Computed values

r2SCAN meta-GGA run on InGaZnO4 in a low-density amorphous state at 5.24 g/cm³, In atom (bonded to 6 O; to 5 O without the defect; 2.63 Å from the defect) at interstitial H (charge +1; as a hydroxyl; nearest metals In at 2.6 Å, In at 2.7 Å, Ga at 3.0 Å, Ga at 3.1 Å and Zn at 3.1 Å) (remark: such values missed their lab check, which had only other elements; a learned potential made the glass) finished: QCC C_Q for In-115 = -166 MHz, η_Q = 0.42